Calculated properties

At the r²SCAN level, P substituting for Cu at the (211) twin boundary in θ-CuAl2 (substituting for Cu 3.1 Å from the boundary plane, one solute atom per 0.74 nm²) (remark: not checked against measurements) shows an impurity segregation energy with respect to a substitutional lattice site in bulk CuAl2 (negative if bound) of 0.40 eV.